Calculated properties

tetragonal La2 Li1 Na1 Se4 (P4/mmm) / PET-OMAD-S (machine-learned potential) / volume: 26.8 Å³ per atom
orthorhombic Ge1 O8 Ti2 Zr1 (Cmm2) / SevenNet-0 (machine-learned potential) / volume: 11.1 Å³ per atom